DFT results

F substituting for O (F_O) in rock salt CdO (1 in 16) was studied in PBE+D3(BJ) (remark: doubtful: it includes the strain energy of another functional's geometry), where its ΔE_sub equals -1.30 eV.
Nb substituting for Ta (Nb_Ta) in β-TaNO in No. 14 (1 in 8) was studied in PBE, where its ΔE_sub equals 0.51 eV.
Ge substituting for Al (Ge_Al) in InAlO3 in No. 194 (1 in 6) was studied in PBE, where its ΔE_sub equals 4.88 eV.
Within PBEsol, Mo substituting for Nb (Mo_Nb) in NbRh in No. 123 (1 in 16) (remark: doubtful) is found to have a ΔE_sub of 0.22 eV.